DFT results

IrTcHf2 (space group Fm-3m, cubic) by r²SCAN -> phonon-limited resistivity at 300 K along the most conductive direction (r2SCAN) 7.08 micro-ohm cm, resistivity anisotropy ρ_max/ρ_min (r2SCAN) 1, Ziman resistivity ρe-ph at T = 77 K (r²SCAN) 1.00 micro-ohm cm, r2SCAN phonon-limited TCR at 300 K 0.367 % per K, Drude transport lifetime τtr at T = 300 K 60.4 fs, r2SCAN plasma frequency 3.38 eV
Sc3BSb (space group Pm-3m, cubic) by r²SCAN -> phonon-limited resistivity at 300 K along the most conductive direction (r2SCAN) 37.06 micro-ohm cm, resistivity anisotropy ρ_max/ρ_min (r2SCAN) 1, Ziman resistivity ρe-ph at T = 77 K (r²SCAN) 4.79 micro-ohm cm, r2SCAN phonon-limited TCR at 300 K 0.38 % per K, Drude transport lifetime τtr at T = 300 K 14.6 fs, r2SCAN plasma frequency 3.01 eV